DFT results

Q: What does PBEsol give for orthorhombic Ta12RhAuSb2 [Pmm2, No. 25] (ε_biax = +0.8% in the (001) plane)?
A: The average volume per atom is 17.7 A^3/atom.

Q: What does HSE12s give for tetragonal V2MoNi [P4/mmm, No. 123] (pressure: 3 GPa)?
A: The density of electronic states g(E) within roughly 0.2 eV on either side of the Fermi level is 0.845 states/eV per atom.

Task: estimate the PET-OMAD-S (machine-learned potential) result for tetragonal AlSc2CSn [P4/mmm, No. 123].
Answer: B_0 104 GPa

Task: estimate the evGW0@r2SCAN result for tetragonal Cs2GeI4 [I4/mmm, No. 139].
Answer: calculated minimum direct band gap 1.659 eV

Task: estimate the PBEsol result for tetragonal TaPt6Sn [P4/mmm, No. 123].
Answer: density of electronic states g(E) within roughly 0.2 eV on either side of the Fermi level 0.538 states/eV per atom, arithmetic mean of the Voigt and Reuss shear moduli 76.18 GPa, Young's modulus E in the Hill approximation 207.2 GPa, C11 355.1 GPa, C12 201.7 GPa and C13 192.9 GPa

Task: estimate the PBEsol+DMFT result for tetragonal Gd2MoO2 [I4/mmm, No. 139] (lattice parameters set to Gd2BiO2 values) (remark: 4f levels left out).
Answer: calculated bandgap 0.00 eV

Q: What does LDA give for tetragonal Mn2P [I4/mcm, No. 140] (remark: doubtful: it includes the strain energy of another functional's geometry)?
A: The formation enthalpy is -0.41 eV per atom.

Task: estimate the DD-r2SCANH result for tetragonal CO2 [P42/mnm, No. 136] (pressure: 1.5 GPa).
Answer: calculated minimum direct band gap 12.32 eV

Q: What does HLE17 give for C40 TiSi2 [P6222, No. 180] (pressure: 3 GPa)?
A: The calculated bandgap is 0.00 eV.
Experiment gives TiSi2 (face-centred orthorhombic, Fddd) at ambient pressure a band gap of 0 eV (a metal, no gap).

Q: What does PBEsol+SOC give for tetragonal ZrSe2 [P4/nmm, No. 129] (lattice parameters set to PuSe2 values)?
A: The calculated bandgap is 0.00 eV.
In experiments on unstrained ZrSe2 (phase not stated), the band gap is 1.2 eV (single crystal, 298 K, indirect, E perpendicular to c, optical transmission).

Q: What does PBEsol give for TiMoCN [R3m] (at 3 GPa)?
A: The density of electronic states g(E) within roughly 0.2 eV on either side of the Fermi level is 0.381 states/eV per atom and the mean magnitude of the group velocity on the Fermi surface is 5.442 10⁵ m/s.

Q: What does BEEF-vdW give for Sb4S3Se2Te [P3m1] (+1.5% uniaxial strain along [1-100])?
A: The E_strain is 0.952 meV atom⁻¹ and the uniaxial stress (tension positive) is 0.590 GPa.